{"compound": "Na2Li2CaP2", "space_group": "R-3m", "system": "-1.6% uniaxial strain along [1-100]", "method": "PBEsol", "remark": "doubtful", "ε(0)": 15.7}